First-principles data

crystal & case & functional & remark & core-level C 1s binding-energy shift (relative to C bonded to H, O and C in gaseous butanal) [eV] \\
\hline
dehydrated amorphous SiO$_{2}$ surface exposing strained silicon atoms and bearing 1.4 free OH groups per square nanometer & C atom (in C4H8O; bonded to H, O and C, and to O of the surface) of reacted butanal (inserted into a surface Si-O bond), adsorbate coverage of 0.69 per nm² & HSE06 ΔSCF on r2SCAN+rVV10 geometries & not checked against measurements; one small patch, and a learned potential made the glass; the surface is metastable, as it has a lower form; other products may be lower & 0.24 \\